{"compound": "a-InGaZnO4 with 6.9 surface OH sites per nm²", "system": "band of the rock of CH3 bonded to C (mixed with the C-C stretch of CH3 bonded to C; the highest in wavenumber of 3 such; one mode per cell) at the reacting site before the step O-H* + O-SiH2(NHtBu)* → (O)2SiH2* + tBuNH2 (earlier: SiH2(NHtBu)2 binds at O-H and loses NHtBu as tBuNH2), 1.2 nm² cell", "method": "r2SCAN+rVV10", "remark": "such values missed their lab check in r2SCAN+rVV10; one small patch, and a learned potential made the glass", "band position (harmonic approximation) [cm-1]": 1219}
{"compound": "interstitial O near the interface of amorphous HfO2 on amorphous InGaZnO4", "system": "4.5 Å into the amorphous InGaZnO4 from interface 2, bonded to 2 O at charge +2, bonded to 1 In + 2 Zn at charge -2", "method": "HSE", "remark": "one site in one model; the glass itself may hold the carrier; not converged with the cell's size; this method missed its lab check", "ε(+2/+1) − E_VBM, a-InGaZnO4 [eV]": 0.62, "CTL (+2/+1) depth below the a-InGaZnO4 CBM [eV]": 2.01, "ε(+2/+1) − E_VBM, a-HfO2 [eV]": 0.07, "CTL (+2/+1) depth below the a-HfO2 CBM [eV]": 5.49}
{"compound": "the reaction Al(CH3CH(CH2)CH3)2I* → Al(CH3CH(CH2)CH3)2* + I* on Al/Cu-terminated η2-CuAl(001) (axes b < c < a)", "method": "rev-vdW-DF2", "Al-I bond length in the transition state (breaking bond) [Å]": 4.08, "magnitude of the imaginary frequency at the transition state in the rigid-slab approximation [cm-1]": 25, "net adsorbate charge at the transition state from Bader analysis [e]": -0.33, "E_ZPE(TS) − E_ZPE(IS) [eV]": -0.05}
{"compound": "α-cristobalite SiO2(101) with a single-silanol density of 4.9 nm⁻²", "system": "band of the Mo-Cl stretch of Cl bonded to Mo (mixed with the skeletal bend at Mo bonded to Cl and three O; one mode per cell) at the reacting site after the step O-SiMe3* + MoO2Cl2 → O-MoO2Cl* + SiMe3Cl (earlier: SiMe3(NMe2) binds at O-H and loses NMe2 as HNMe2), 1.6 nm² cell", "method": "GGA-PBEsol", "remark": "the product may have lower forms", "average length of the stretching bonds [Å]": 2.264}
{"compound": "beta-Ga2O3", "space_group": "C2/m", "system": "Be substitutional on Ga next to a Ca substitutional on Ga, charge 0, at a 6-fold site of Ga and a 4-fold site of Ga, C1 symmetry, local vibrational mode: the 2nd highest of 2, shared by the defect's O and Be", "method": "PBEsol at r2SCAN's lattice", "remark": "its lab check passed, but had no case like this", "harmonic wavenumber ν̃ [cm-1]": 881}
{"compound": "w-AlN", "system": "S substitutional on N next to a S substitutional on N, charge -1, spin 1/2, about Cs symmetry, nucleus: S with 4 Al at 2.21 to 2.25 Å, part of the defect, 2.25 Å from the atom with the most spin", "method": "PBEsol on HSE06 geometries", "remark": "the isotropic part lacks core polarization", "isotropic ³³S hyperfine constant [MHz]": -0.01, "anisotropic ³³S hyperfine parameter b (A∥ = a + 2b) [MHz]": 0.00}
{"compound": "zinc blende ZnS", "space_group": "F-43m", "system": "interstitial Cl", "method": "DD-RSH-CAM", "remark": "a lower state may be missing; this method missed its lab check", "highest stable charge state [e]": 1, "lowest stable charge state q [e]": -1}
{"compound": "zinc blende AlAs", "system": "Al-site vacancy, net spin 3 μB at charge 0 and 2 μB at charge -1", "method": "DD-r2SCAN", "remark": "the spin is unsure; such barriers missed their lab check, and real ones can be far lower", "Marcus barrier for conduction-band electron capture by the 0 charge state [eV]": 1.25, "Marcus barrier for hole capture in charge state -1 [eV]": 0.25}
{"compound": "amorphous oxide of In and Zn in the atomic ratio 2:1", "system": "O atom (bonded to 3 In; to 3 In and 1 Zn without the defect; 3.74 Å from the defect) at interstitial H (charge -1; as H on metal; nearest metals Zn at 1.6 Å, Zn at 1.7 Å, In at 2.9 Å, In at 3.3 Å and Zn at 3.6 Å)", "method": "r²SCAN", "remark": "such values missed their lab check; a learned potential made the glass; usually not the lowest form at this charge; includes a lasting rearrangement of the glass", "¹⁷O QCC (C_Q) [MHz]": 5.27, "EFG asymmetry parameter η": 0.39}
{"compound": "cassiterite (SnO2)", "system": "Al substitutional on Sn next to an In substitutional on Sn, charge -1, spin 1/2, about Cs symmetry, nucleus: In with 6 O at 2.11 to 2.31 Å, part of the defect, 2.31 Å from the atom with the most spin", "method": "PBEsol on HSE06 geometries", "remark": "the isotropic part lacks core polarization", "¹¹⁵In isotropic hyperfine constant [MHz]": -64.7, "anisotropic ¹¹⁵In hyperfine interaction constant b (A∥ = a + 2b) [MHz]": -1.72}
{"compound": "PtSSe (Se-Pt-S from the bottom) on PtS2 bilayer with the PtS2 layer on AbC and the PtSSe layer on CbA sites", "system": "sites lettered from the bottom, anions in capitals, strained to a common lattice", "method": "rev-vdW-DF2", "remark": "not checked against measurements", "electrostatic potential of the top vacuum region relative to the bottom one [mV]": -612.6}
{"compound": "monoclinic HfO2", "space_group": "P21/c", "system": "F substitutional on O next to an Y substitutional on Hf, charge +1, spin 1/2, on the O site with 3 Hf at a mean 2.08 Å, about C1 symmetry, nucleus: Hf with 7 O at 2.06 to 2.18 Å, 2.13 Å from the atom with the most spin", "method": "r2SCAN on HSE06 geometries", "spin-up minus spin-down electron count in the atom's Voronoi cell [electrons]": -0.018}
{"compound": "amorphous In-Ga-Zn oxide (In:Ga:Zn = 1:1:4)", "system": "O atom (bonded to 1 In and 3 Zn; 3.73 Å from the defect) at interstitial H (charge -1; as a hydroxyl; nearest metals Zn at 2.3 Å, Zn at 2.7 Å, Zn at 2.7 Å, Ga at 2.8 Å and In at 2.8 Å)", "method": "HSE06 on r2SCAN geometries", "remark": "such values missed their lab check; a learned potential made the glass; metals trap two of the electrons, and in HSE06 such forms are almost never as stable as charge +1; includes a lasting rearrangement of the glass", "¹⁷O QCC (C_Q) [MHz]": -2.96}
{"compound": "V_O + 2 H near the a-Al2O3/a-SiO2 interface", "system": "1.7 Å into the amorphous SiO2 from interface 1", "method": "HISS", "remark": "one site in one model; the same calculation in HSE06 missed its lab check", "ε(+2/0) − E_VBM, a-Al2O3 [eV]": 4.40}
{"compound": "clean Al(111) + 1.2 F/nm²", "system": "recoil ejection of F from the surface, kick along the outward normal to the F atom, which has 1 F-Al bond to the surface and is outermost, 0.83 nm² cell at 0 K, one trajectory after a recoil of 6.61 eV", "method": "r2SCAN molecular dynamics", "remark": "the fragment may still share charge with the slab where its flight was stopped", "out-of-plane kinetic energy of the fluorine atom at 6.83 fs [eV]": 5.26, "out-of-plane kinetic energy of the fluorine atom at 14.77 fs [eV]": 3.75, "out-of-plane kinetic energy of the fluorine atom at 22.49 fs [eV]": 2.84, "out-of-plane kinetic energy of the fluorine atom at 33.21 fs [eV]": 2.10, "out-of-plane kinetic energy of the fluorine atom at 45.52 fs [eV]": 1.69, "out-of-plane kinetic energy of the fluorine atom at 56.68 fs [eV]": 1.49}
{"compound": "zinc blende BP", "space_group": "F-43m", "system": "Br substitutional on P", "method": "DD-RSH-CAM", "zero-phonon energy for electron capture at a centre of charge +2 [eV]": 1.03}